First-principles data

SrBiRuO₆ (P312) by HSE06 -> calculated band gap 2.12 eV
Li₂CdSn (Fm3̄m) by r²SCAN -> volume 18.7 Å³/atom
SrZrO₃(0001) surface (R3̄) by r²SCAN -> ionization energy 3.55 eV
InGa2AlO6 (C2) by r²SCAN -> net magnetic moment 0.00 μB/atom